Calculated properties

compound, space group, case, method, remark, result
MnTe2, Cmcm, "Al-for-Mn substitution, 1 in 8", rVV10, -, density of states N(E) averaged over approximately EF ± 0.4 eV 0.411 states/eV per atom; spin polarization near the Fermi level 6.63 %; net spin magnetic moment per cell 3.098 μB; maximum local spin moment 3.262 μB
MgRhPdGa, F-43m, "neutral Mg vacancy defect, 32-atom cell", DFT (r2SCAN), -, density of states N(E) averaged over approximately EF ± 0.4 eV 0.292 states/eV per atom
Rh3Ni, I4/mmm, "neutral Rh vacancy (site 1 of 2), 32-atom cell", hybrid DFT (HSE06), -, density of states N(E) averaged over approximately EF ± 0.4 eV 0.666 states/eV per atom; spin polarization near the Fermi level -20.12 %; maximum local spin moment 1.350 μB
Ag4Al3, R3, -, DFT (LDA), -, density of states N(E) averaged over approximately EF ± 0.4 eV 0.310 states/eV per atom
Cu4ZnCdO8, F-43m, -, DFT (LDA), -, density of states N(E) averaged over approximately EF ± 0.4 eV 0.742 states/eV per atom; spin polarization near the Fermi level 3.96 %; maximum local spin moment 0.565 μB
Nb2Cr3Co, R-3m, "Cu substituting for Co, 1 in 4", GAM, -, density of states N(E) averaged over approximately EF ± 0.4 eV 1.273 states/eV per atom
Au3O4, P21/c, "Ag-for-Au substitution (site 2 of 2), 1 in 12", DFT-PBEsol, -, density of states N(E) averaged over approximately EF ± 0.4 eV 0.348 states/eV per atom
Pt5Se8Te2, P3m1, "neutral Pt-on-Te antisite (site 1 of 2), 45-atom cell", HSE06+D3(BJ), -, density of states N(E) averaged over approximately EF ± 0.4 eV 0.160 states/eV per atom
Ba3FeSb2O6, P-3m1, "neutral Sb vacancy, 36-atom cell", hybrid DFT (HSE06), not the ground state, density of states N(E) averaged over approximately EF ± 0.4 eV 0.170 states/eV per atom; spin polarization near the Fermi level -15.98 %; net spin magnetic moment per cell 11.44 μB; maximum local spin moment 3.401 μB
FeCo2, P-3m1, "Ru-for-Fe substitution, 1 in 12", DFT-PBEsol, -, density of states N(E) averaged over approximately EF ± 0.4 eV 1.072 states/eV per atom; spin polarization near the Fermi level -60.83 %; net spin magnetic moment per cell 71.09 μB; maximum local spin moment 2.694 μB
LaFeAl4, Pmma, "Pb-for-Al substitution (next to 6 Al, 2 Fe and 4 La), 1 in 16", AM05, -, density of states N(E) averaged over approximately EF ± 0.4 eV 0.526 states/eV per atom
Ti2Nb2C3, P-1, -, WC, -, density of states N(E) averaged over approximately EF ± 0.4 eV 0.402 states/eV per atom